Computed values

r²SCAN+rVV10 gives Np2YCs3Se6 (C2/m, No. 12) a Np spin moment magnitude (with SOC) of 3.59 Bohr magnetons and a total spin magnetic moment with spin-orbit coupling of 7.76 μB per formula unit.